Computed values

According to DFT (PBEsol), Si substituting for Al at the coincidence interface of RuAl(110) with Ti(0001) (one solute atom per 1.26 nm², matched at 10:18 surface cells, rotated by 5.3°, Ti strained by -2.2% and -4.2%) (remark: the same calculation in r2SCAN missed its lab check; an idealized interface, with no sites tried inside the Ti; a lower structure may exist; a lower, rearranged form isn't counted; the conductor would break within itself first) has a change in Griffith work of interfacial separation per solute atom (Rice-Wang, negative if embrittling), solute on the RuAl fracture surface of -0.04 eV.
At the RPBE level, Co substituting for Mo at the coincidence interface of tetragonal MoSi2(110) with β-Si3N4(0001) (one solute atom per 0.53 nm², matched at 3:1 surface cells, rotated by 29.9°, Si3N4 strained by 3.1% and 2.8%) (remark: the same calculation in r2SCAN missed its lab check; an idealized interface, with no sites tried inside the Si3N4; the fracture surfaces are metastable) shows a change in Griffith work of interfacial separation per solute atom (Rice-Wang, negative if embrittling), solute on the MoSi2 fracture surface of 0.45 eV.